Cleavage along the (211) plane of SrO [Fm-3m] was studied in r2SCAN (remark: this method missed its lab check; may depend on the slab's thickness; leaves out plastic flow and lattice trapping), where its critical mode-I stress intensity factor from the Griffith criterion equals 0.64 MPa m^0.5.